Simulation summary

| crystal | symmetry | functional | result |
|---|---|---|---|
| Sr2SbCl | #156 | PET-OMat-S (machine-learned potential) | bulk modulus B0 23 GPa |
| Zn3InScO6 | #160 | GGA-PBE | directional harmonic mean hole mass ⟨1/mh*⟩⁻¹ 1.489 mₑ |